Calculated properties

reaction Rh(CH2CHCH2)(CO)2(g) + 17/2 O3(g) → Rh(s) + 5 CO2(g) + 2 H2(g) + 17/2 O2(g) + 1/2 H2O(g)
functional: RPBE//rev-vdW-DF2
remark: this method missed its lab check, putting depositions too far uphill
ΔE<sub>el</sub> for the reaction: -30.27 eV
Gibbs free energy of reaction at 200 °C and 1 bar partial pressure of each gas: -34.36 eV
Gibbs free energy of reaction at 300 °C and 1 bar partial pressure of each gas: -35.18 eV
Gibbs free energy of reaction at 400 °C and 1 bar partial pressure of each gas: -35.99 eV

SiH<sub>3</sub>Cl* dissociation to SiH<sub>2</sub>Cl* + H* on Si-terminated PtSi(011) (cell axes ordered b < a < c)
functional: rev-vdW-DF2
Si–H distance in the transition state, breaking bond: 1.63 Å
abs(ν<sub>imag</sub>) at the TS, rigid slab: 157 1/cm
net Bader charge on the adsorbate in the activated complex: -0.19 e
zero-point energy contribution to the forward activation barrier: -0.06 eV

hydroxyl-terminated α-Al<sub>2</sub>O<sub>3</sub>(0001) at a bridging OH coverage of 15.3 nm⁻², Hf atom (bonded to 4 I, and to 3 O of the surface) of intact adsorbed HfI4, adsorption density 0.73 nm⁻²
functional: r²SCAN on r²SCAN+rVV10 geometries
ground-state q<sub>Bader</sub>(Hf): 2.30 e
Bader charge on Hf in the core-hole state, including the charge of the hole: 2.11 e
screening electrons gained by the adsorbate with the core hole (Bader count, which overstates charge transfer): 0.30

wurtzite AlN with compensating vacancies on 4.17% of the cation sites and compensating vacancies on 4.17% of the N sites, stress-free, Al46N46 cell
functional: hybrid DFT (HSE06)
remark: the same calculation in r2SCAN+rVV10 missed its lab check
thickness coupling coefficient kt²: 7.9 %

gaseous GaCl(OH)2, name: chlorodihydroxogallium
functional: B2GP-PLYP-D3(BJ)//ωB97X-D3(BJ)
remark: not checked against measurements
vertical IE: 11.90 eV
adiabatic ionization energy: 11.07 eV
adiabatic electron affinity: 1.02 eV
vertical detachment energy of the anion: 2.48 eV

the reaction SiBr2CH3* → CH3* + SiBr2* on Si-terminated C54-TiSi2(111)
functional: harmonic transition-state theory on RPBE//rev-vdW-DF2
log10(k<sub>1</sub>/s⁻¹), forward step, T = 200 °C: 3.7
log10(k<sub>1</sub>/s⁻¹), forward step, T = 300 °C: 5.3
log10(k<sub>1</sub>/s⁻¹), forward step, T = 400 °C: 6.4
log₁₀(k_−1/s⁻¹), reverse step, per site with θ = 1 for each reacting adsorbate, T = 300 °C: 8.0

amorphous gallium zinc oxide with an atomic Ga:Zn ratio of 1:1, Ga atom (neighbours O at 1.83, 1.85 and 1.87 Å; nearest metal Zn at 2.88 Å; 1.8 Å from the defect) with the most spin in its sphere at an O vacancy (charge +1; the missing O was bonded to 1 Ga and 2 Zn; nearest metals Ga at 1.8 Å, Zn at 2.1 Å, Zn at 2.2 Å, Ga at 2.9 Å and Ga at 3.3 Å)
functional: LAK on r²SCAN geometries
remark: a learned potential made the glass; this form is never the stable one in HSE06
s-orbital spin population in the atom's PAW sphere: 0.056 electrons
p component of the local spin magnetization in the PAW sphere: 0.055 electrons
d-orbital spin population in the atom's PAW sphere: 0.018 electrons

gaseous WH2Cl2, name: dichlorodihydridotungsten
functional: ωB97M-V//ωB97X-D3(BJ)
remark: the singlet is spin-contaminated, so the true gap is probably about twice this
E(singlet) − E(triplet): 0.27 eV

vacuum-separated Hf<sub>0.5</sub>Zr<sub>0.5</sub>O<sub>2</sub> (210) slab containing 5 cation planes and constructed from the antipolar orthorhombic structure (space group Pbca), indices in the a, b, c = 10.0, 5.2, 5.1 Å setting, Hf/Zr alternating plane by plane, adsorbate-free
functional: r²SCAN+rVV10
remark: not checked against measurements
abs. IP polar displacement, cations vs. anions, film center: 0.023 Å
magnitude of the out-of-plane cation–anion polar displacement at the film center: 0.002 Å

vacant oxygen site near the boundary between amorphous Al<sub>2</sub>O<sub>3</sub> and the (-201) face of β-phase Ga<sub>2</sub>O<sub>3</sub>, at a depth of 4.4 Å in amorphous Al<sub>2</sub>O<sub>3</sub> from interface 2, 3-fold coordinated by Al
functional: hybrid DFT (HSE06)
remark: one site in one model; a nearby site is lower; a lower state of another sort isn't counted; a lower structure may be missing; this method missed its lab check
(+2/+1) CTL referenced to the VBM of β-Ga<sub>2</sub>O<sub>3</sub>: 4.05 eV
transition level below conduction band of β-Ga2O3 (+2/+1): 0.14 eV
trap energy E<sub>T</sub> − E<sub>V</sub> for the +2/+1 transition, with respect to the a-Al<sub>2</sub>O<sub>3</sub> valence band: 3.34 eV
E<sub>c</sub> − E(+2/+1), amorphous Al<sub>2</sub>O<sub>3</sub>: 2.10 eV

C (Fd-3m, No. 227), substitutional Co impurity, +1 charge state, excluding phonon scattering by free carriers
functional: r²SCAN + T-matrix and Boltzmann transport
remark: this method missed its lab check on dopants that give free carriers
phonon thermal conductivity at 300 K and a defect density of 1 × 10¹⁷ cm⁻³: 2320 W/mK
lattice component of the thermal conductivity at 300 K with 1 × 10¹⁸ defects per cm³: 2180 W/mK
lattice heat conductivity for 1 × 10¹⁹ defects per cubic centimeter at 300 K: 1590 W/mK
lattice thermal conductivity at 300 K for a defect concentration of 1 × 10²⁰ cm⁻³: 631 W/mK

F⁻ formation from gaseous BFBr by electron-induced ion-pair dissociation, leaving BBr⁺
functional: PBE0-D3(BJ)//ωB97X-D3(BJ)
remark: not checked against measurements
0 K thermochemical limit for the reaction: 11.90 eV

BN (F-43m, No. 216), laterally shifted antiphase boundary on (110), after a lateral shift from the ideal structure
functional: HSE06 on r²SCAN geometries
remark: not checked against measurements
planar fault energy: 2969 mJ/m²

monoclinic (P21/c) Hf<sub>0.5</sub>Zr<sub>0.5</sub>O<sub>2</sub> with Y on 12.5% and Ti on 6.25% of cation sites and compensating vacancies on 3.12% of O sites, zero stress, one Hf<sub>13</sub>Zr<sub>13</sub>Y<sub>4</sub>Ti<sub>2</sub>O<sub>62</sub> special quasirandom structure (SQS)
functional: DFT (r2SCAN)
⟨ε^S⟩, static relative permittivity: 20.1
ε<sub>min</sub>^S (static, smallest principal value): 15.9
ε<sub>2</sub>^S (static, ε<sub>1</sub>^S ≤ ε<sub>2</sub>^S ≤ ε<sub>3</sub>^S, principal values): 20.3
largest principal low-frequency dielectric constant, clamped (fixed strain): 24.2

one Ir atom on free-standing graphene with a single C vacancy, at 2% biaxial tension
functional: r²SCAN+rVV10
remark: this method missed its lab check
depth of the deepest binding site below the free-atom energy (positive if bound): 9.84 eV
energy at the most stable site relative to bulk Ir: -2.26 eV
energy of the lowest-energy site referenced to the adatom on the pristine sheet: -8.48 eV

gas-phase reaction Sn(NH2)2(NMe2)2 → Sn(NH2)(NMe2)2 + NH2
functional: CCSD(T)//PBE0-D3(BJ)
remark: not checked against measurements
BDE at 298 K: 299.0 kJ mol⁻¹

o-HfO<sub>2</sub> (Pca21) with 6.25 cation % Al filled layer by layer into adjacent cation planes stacked along [001] and compensating vacancies at 1.56% of the O positions, zero external stress, Hf<sub>30</sub>Al<sub>2</sub>O<sub>63</sub> periodic cell, one domain, index 1 for the long axis and 3 for the polar axis, pointing along P relative to fluorite
functional: DFT (r2SCAN)
remark: not checked against measurements
elastic stiffness coefficient c11 (Voigt notation): 313 GPa
elastic stiffness coefficient c22 (Voigt notation): 398 GPa
elastic stiffness coefficient c33 (Voigt notation): 394 GPa
elastic stiffness coefficient c23 (Voigt notation): 127 GPa
elastic stiffness coefficient c13 (Voigt notation): 82 GPa
elastic stiffness coefficient c12 (Voigt notation): 122 GPa

the gas-phase dissociative ionization e⁻ + ScH2 → ScH + H⁺ + 2 e⁻
functional: B2GP-PLYP-D3(BJ)//ωB97X-D3(BJ)
remark: not checked against measurements; a ground state's spin is unsure
0 K thermochemical limit for the reaction: 16.30 eV

N<sub>2</sub>O adsorbed at the bare (100) facet of TiN, coverage 0.86 per nm², reacted: split into N2 (on Ti) and O (on Ti), 1 N-O bond opened
functional: rev-vdW-DF2
remark: the same calculation in r2SCAN+rVV10 missed its lab check; other products may be lower
adsorption energy with surface reaction, referenced to the gas-phase molecule (exothermic negative): -3.81 eV

surface reaction HCO* → CH* + O* on the Si-terminated MnP-type RhSi(011) surface (axes b < a < c)
functional: RPBE//rev-vdW-DF2
remark: not checked against measurements
reaction energy E<sub>rxn</sub>, non-interacting separate adsorbates: 0.70 eV

an adlayer of CH2CHCH2 on Al/Ir-terminated IrAl(110), 1.02 nm² cell
functional: rev-vdW-DF2
WF at 3.9 per nm²: 3.68 eV
average net Bader charge on each adsorbate at 3.9 nm^-2: -0.35 e
WF at 4.9 per nm²: 4.05 eV
average net Bader charge on each adsorbate at 4.9 nm^-2: -0.31 e
WF at 7.8 per nm²: 4.35 eV
average net Bader charge on each adsorbate at 7.8 nm^-2: -0.26 e

a-In–Ga–Zn–O with cation ratio In:Ga:Zn = 2:3:1, In atom (bonded to 6 O; 3.57 Å from the defect) at an O vacancy holding one H (charge +1; as H on metal; the missing O was bonded to 1 In and 2 Ga; nearest metals Ga at 2.0 Å, In at 2.0 Å, Ga at 2.4 Å, Ga at 3.5 Å and Zn at 3.5 Å)
functional: DFT (r2SCAN)
remark: such values missed their lab check, which had only other elements; a learned potential made the glass; the sign means little, as η is near 1
quadrupole coupling constant C_Q of ¹¹⁵In: -113 MHz
electric field gradient asymmetry parameter: 0.92

Ge vacancy close to the interface of a Si<sub>0.75</sub>Ge<sub>0.25</sub> epilayer pseudomorphically strained to Si(001), at a depth of 4.9 Å in the Si<sub>0.75</sub>Ge<sub>0.25</sub> from interface 1, with 1 Ge + 3 Si as nearest neighbors
functional: hybrid DFT (HSE06)
remark: one site in one model; one charge is only metastable; this method missed its lab check
defect level above the Si<sub>0.75</sub>Ge<sub>0.25</sub> VBM for a change of charge from +1 to 0 with atoms frozen in the initial-state geometry: 0.09 eV
relaxation energy after the vertical transition from charge +1 to 0: 0.25 eV
mass-weighted displacement ΔQ between charge states +1 and 0: 5.0 amu^½ Å

quartz (SiO<sub>2</sub>) (P3<sub>2</sub>21, No. 154), As dopant on an O site, net magnetization 0 μB (q = +1), 1 μB (q = 0)
functional: DD-r²SCAN
remark: the spin is unsure; a lower electronic state was found; a lower state was found; such barriers missed their lab check, and real ones can be far lower
E<sub>b</sub> (Marcus), hole capture, q = 0: 2.06 eV

MoCl<sub>5</sub>(NCO) → MoCl<sub>5</sub> + NCO (gas phase)
functional: B2GP-PLYP-D3(BJ)//ωB97X-D3(BJ)
remark: not checked against measurements
ΔE<sub>diss</sub>(0 K): 2.12 eV

amorphous InGaZnO<sub>4</sub> quenched at 3 K/ps, Zn atom (bonded to 4 O; 3.68 Å from the defect) at an O vacancy (charge +2; the missing O was bonded to 3 In and 1 Zn; nearest metals In at 2.2 Å, In at 2.3 Å, In at 2.6 Å, Zn at 2.7 Å and Ga at 3.1 Å)
functional: HSE06 on r²SCAN geometries
remark: such values missed their lab check; a learned potential made the glass
⁶⁷Zn C_Q: 17.7 MHz

the reaction N2H4* → NH2NH* + H* on Ru(0001) precovered with 0.6 cymene per nm², 1.59 nm² cell, cymene: p-cymene
functional: harmonic transition-state theory on RPBE//rev-vdW-DF2
log10(k<sub>1</sub>/s⁻¹), forward step, T = 200 °C: 6.9
log10(k<sub>1</sub>/s⁻¹), forward step, T = 300 °C: 8.0
log10(k<sub>1</sub>/s⁻¹), forward step, T = 400 °C: 8.8
log₁₀(k_−1/s⁻¹), reverse step, per site with θ = 1 for each reacting adsorbate, T = 300 °C: 1.7

chlorine-covered silicon (001)-2×1 surface with a single subsurface carbon atom immediately under the reacting site, reaction GeH4(g) + Cl* → H* + GeH3Cl(g) (exchange with a surface group; the two bonds swap partners) at a surface Si atom, cell cross-section 2.36 nm² parallel to the surface
functional: RPBE//r²SCAN+rVV10
remark: not checked against measurements
E<sub>ads</sub> before reaction (negative = bound): 0.09 eV
E(separated products) − E(separated reactants): -0.07 eV
reaction energy from separated reactants to adsorbed products, before desorption: 0.01 eV
energy of desorption of the gaseous product: -0.08 eV

10-cation-layer free-standing (110) slab of NaCl-type MgO (Fm-3m), 2×2 cell, with 1 × (3 O replaced by 2 N) on each face per 50 Å² cell
functional: r²SCAN+rVV10
remark: not checked against measurements
effective CN in cation plane 1, numbered from the surface inward and averaged over both faces: 3.4
effective CN in cation plane 2, numbered from the surface inward and averaged over both faces: 5.1
effective CN in cation plane 3, numbered from the surface inward and averaged over both faces: 5.9
effective CN in cation plane 4, numbered from the surface inward and averaged over both faces: 6.0
effective CN in cation plane 5, numbered from the surface inward and averaged over both faces: 6.0

Sn<sub>2</sub>Ir (Fm-3m, No. 225)
functional: RPBE
a-axis lattice constant: 6.478 Å
observed: a = 6.34 Å (fluorite, 298 K)

rock-salt MgO with 6 Be for Mg in 16 formula units, lowest arrangement found, stress-free, space group P1, pseudocubic axes a ≤ b ≤ c
functional: DFT-PBEsol
remark: not checked against measurements; the rock-salt cell is probably only metastable; the rock-salt cell is far from its ideal form; includes local shifts around the defects
mean polar displacement Δ_Mg along a: 0.220 Å
average polar shift of Mg in the b direction: 0.216 Å
average c-axis polar displacement of magnesium atoms: 0.094 Å
ionic polarisation (point-charge model, formal valences): 17.2 μC/cm²

a-In–Ga–Zn–O with cation ratio In:Ga:Zn = 4:1:1, O atom (bonded to 3 In; 3.92 Å from the defect) at interstitial H (charge +1; as a hydroxyl; nearest metals Ga at 2.5 Å, In at 2.5 Å, In at 2.5 Å, Zn at 2.7 Å and In at 3.3 Å)
functional: DFT (r2SCAN)
remark: such values missed their lab check; a learned potential made the glass
¹⁷O quadrupolar coupling constant C_Q: 5.17 MHz
electric field gradient asymmetry parameter: 0.54